compound; space group; case; theory; remark; result
NiSi; Pnma, no. 62; randomly distributed C interstitials, concentration of 12.0 per 100 lattice sites, starting from the MLIP-selected site; PBEsol; "the interstitials may not be on their most stable site; the lattice partly rebuilt itself on relaxing; a cell changed shape, which a film might not allow"; "shortest C–C distance 2.70 Å; minimum interatomic distance r_min for C-Ni pairs 1.86 Å; minimum interatomic distance r_min for C-Si pairs 1.80 Å; shortest Ni–Ni distance 2.32 Å; minimum interatomic distance r_min for Ni-Si pairs 2.14 Å; shortest Si–Si distance 2.40 Å"
CoSi; P2_13, no. 198; randomly distributed C interstitials, N_defects/N_sites = 3.1/100; PBEsol; the interstitials may not be on their most stable site; "shortest C–C distance 2.43 Å; minimum interatomic distance r_min for C-Co pairs 1.82 Å; minimum interatomic distance r_min for C-Si pairs 1.84 Å; shortest Co–Co distance 2.41 Å; minimum interatomic distance r_min for Co-Si pairs 2.19 Å; shortest Si–Si distance 2.53 Å"
Mo2N; I4_1/amd, no. 141; random substitution of nitrogen by carbon, 9% of N sites, equivalent to 3.1 per 100 total lattice sites; PBEsol; "the perfect host distorts too; even the perfect host changes shape in PBEsol, so it may not keep this structure"; "shortest C–C distance 2.86 Å; minimum interatomic distance r_min for C-N pairs 2.81 Å; minimum interatomic distance r_min for C-Mo pairs 2.09 Å; shortest N–N distance 2.77 Å; minimum interatomic distance r_min for N-Mo pairs 2.09 Å; shortest Mo–Mo distance 2.69 Å"
Ta; Im-3m, no. 229; randomly distributed C interstitials, N_defects/N_sites = 3.0/100; PBEsol; -; "shortest C–C distance 3.84 Å; minimum interatomic distance r_min for C-Ta pairs 2.04 Å; shortest Ta–Ta distance 2.63 Å"
Ru; P6_3/mmc, no. 194; randomly distributed C interstitials, N_defects/N_sites = 3.1/100; PBEsol; -; "shortest C–C distance 2.74 Å; minimum interatomic distance r_min for C-Ru pairs 1.96 Å; shortest Ru–Ru distance 2.51 Å"
CuAl2; I4/mcm, no. 140; randomly distributed C interstitials, N_defects/N_sites = 6.2/100; PBEsol; -; "shortest C–C distance 3.19 Å; minimum interatomic distance r_min for C-Cu pairs 2.26 Å; minimum interatomic distance r_min for C-Al pairs 1.92 Å; shortest Cu–Cu distance 2.36 Å; minimum interatomic distance r_min for Cu-Al pairs 2.39 Å; shortest Al–Al distance 2.55 Å"